monoclinic HfO2(001) film with Ti3AlC(001) top and bottom electrodes, interstitial F (4.1 Å into the electrode from the electrode's outer plane; nearest its centre are F at 0.0 Å, Al at 1.9 Å and Ti at 2.1 Å) in a stack / PBEsol on r2SCAN geometries (remark: atoms' shifts narrowly missed their lab check; one small model of the interface; the stack's own moments are left out) / initial-state Al 2p binding energy shift due to the defect, for a single atom 1.9 Å from the defect centre: 0.76 eV / mean defect-induced chemical shift of the titanium 2p binding energy (initial state, 3 atoms at 2.1 Å from the defect centre): 0.25 eV / initial-state Ti 2p binding energy shift due to the defect, for a single atom 2.2 Å from the defect centre: 0.24 eV / initial-state Al 2p binding energy shift due to the defect, for a single atom 2.7 Å from the defect centre: 0.09 eV / initial-state C 1s binding energy shift due to the defect, for a single atom 2.9 Å from the defect centre: 0.04 eV / mean defect-induced chemical shift of the carbon 1s binding energy (initial state, 3 atoms at 3.0 Å from the defect centre): 0.06 eV
Al2O3 on InGaZnO4 (both amorphous), O vacancy with added F (charge +1; 0.7 Å into the amorphous Al2O3 from the interface; nearest its centre are F at 0.0 Å, Al at 1.9 Å and Al at 1.9 Å) in a stack / PBEsol on HSE06 geometries (remark: atoms' shifts narrowly missed their lab check; one small model of the interface; includes a wider rearrangement of the stack) / defect-induced Al 2p core-level binding energy shift (initial-state approximation, single atom at 1.9 Å from the defect centre, lower-valued of 2 groups there): 0.34 eV / defect-induced initial-state Al 2p binding-energy shift for one atom 1.9 Å from the defect center (higher-valued of 2 site types at that distance): 0.48 eV / defect-induced O 1s core-level binding energy shift (initial-state approximation, single atom at 2.5 Å from the defect centre, lower-valued of 2 groups there): 0.26 eV / defect-induced initial-state O 1s binding-energy shift for one atom 2.5 Å from the defect center (higher-valued of 2 site types at that distance): 0.32 eV / initial-state O 1s binding energy shift due to the defect, for a single atom 2.6 Å from the defect centre: 0.20 eV / initial-state O 1s binding energy shift due to the defect, for a single atom 2.7 Å from the defect centre: 0.14 eV
Al2O3 film on the GaN(0001) substrate, interstitial H (charge -1; 3.2 Å into the amorphous Al2O3 from the interface at the N face (000-1) of GaN; nearest its centre are H at 0.0 Å, Al at 1.7 Å and Al at 1.8 Å) in a stack / PBEsol on HSE06 geometries (remark: atoms' shifts narrowly missed their lab check; one small model of the interface; the glass has partly ordered; includes a wider rearrangement of the stack) / initial-state Al 2p binding energy shift due to the defect, for a single atom 1.7 Å from the defect centre: -0.68 eV / initial-state Al 2p binding energy shift due to the defect, for a single atom 1.8 Å from the defect centre: -0.39 eV / initial-state O 1s binding energy shift due to the defect, for a single atom 2.2 Å from the defect centre: -0.50 eV / mean defect-induced chemical shift of the oxygen 1s binding energy (initial state, 2 atoms at 2.4 Å from the defect centre): -0.49 eV / initial-state Al 2p binding energy shift due to the defect, for a single atom 2.4 Å from the defect centre: -0.43 eV / initial-state O 1s binding-energy shift caused by the defect (one atom 2.6 Å from the defect's centre, the 4th highest in value of 4 sorts there): -0.78 eV